DFT results

Formula & Space group & System & Theory & Remark & Sharvin conductance per unit width with EF shifted by -0.2 eV [G₀/nm] & Sharvin conductance per unit width with EF shifted by -0.1 eV [G₀/nm] & Sharvin conductance per unit width with EF shifted by +0.1 eV [G₀/nm] & Sharvin conductance per unit width with EF shifted by +0.2 eV [G₀/nm] \\
\hline
trigonal Pd2Al3 & P-3m1 & freestanding 0.42 nm thick membrane with (11-20) surface orientation, made, 2-layer slab at 300 K, current in the [1-100] direction & PBEsol + non-self-consistent spin-orbit coupling on rescaled r2SCAN geometries & not checked against measurements & 4.97 & 5.43 & 4.57 & 4.03 \\